Computed values

At the PBEsol+U level, Sn$_{Sb}$ in a sheet of MnSb$_2$F$_{12}$ (with 25% tin) (remark: doubtful) shows an electron affinity of 9.03 eV.
At the LAK level, diamond cubic Si (001) in Fd-3m (H-terminated 15.0 Å slab) shows an electron affinity of 3.62 eV.
At the PBE+D3 level, a sheet of Sb4Ga2Se6Te3 in Cm (1 layer) (remark: doubtful) shows an electron affinity of 4.07 eV.
At the PBE level, polar orthorhombic HfO$_2$ (010) in Pca2$_1$ (15.1 Å thin film) shows an electron affinity of 3.42 eV. When HfO2 (phase not stated) is measured, the electron affinity is 2.7 eV.
At the PBEsol level, the (100) surface of Al6P3As2Sb in C2 (6.0 Å film) shows an electron affinity of 5.19 eV.
At the optB88-vdW level, a thin (11-20)-oriented layer of AlBN$_2$ (parent-cubic {110} orientation, with a thickness of about 7 Å) shows an electron affinity of 3.02 eV.
At the PBE+D4 level, the (11-20) surface of SrMg2Bi2 in P-3m1 (4.8 Å film) shows an electron affinity of 3.22 eV.
At the PBE level, a thin (110)-oriented layer of InSb (thickness ~9 Å, As replacing the outermost Sb atoms) shows an electron affinity of 4.16 eV.
At the LDA level, a two-dimensional crystal of orthorhombic SnGeSe$_2$ in Pmc2$_1$ (2-layer) (remark: doubtful) shows an electron affinity of 3.61 eV.
At the rSCAN level, 4H-Ge (0001) (H-terminated 13.4 Å slab) shows an electron affinity of 3.92 eV.
According to PBE+D3(BJ), the (101) surface of defect stannite ZnIn2Se4 in I-42m (15.7 Å film) has an electron affinity of 4.87 eV.
At the PBEsol level, tetragonal CrNbO$_4$ (100) in I-4m2 (7.7 Å thin film) shows an electron affinity of 4.61 eV.
At the PBE level, the (100) surface of MgSiO3 in C2/m (15.6 Å film) shows an electron affinity of 3.40 eV.
According to HSE06, rhombohedral B$_6$P (0001) in R-3m (7.9 Å thin film) has an electron affinity of 3.83 eV.
At the r2SCAN+rVV10 level, a two-dimensional crystal of 1T-HfSe$_2$ (4-layer) shows an electron affinity of 5.04 eV.
According to PBE, orthorhombic perovskite SrHfO$_3$ (001) in Pnma (5.7 Å thin film) has an electron affinity of 1.97 eV.